DFT results

We ran DFT-PBEsol on AlP (space group F-43m) (in tension along [110], other stresses relaxed) (remark: not checked against measurements) and found that its engineering tensile strain at peak stress is 20 %.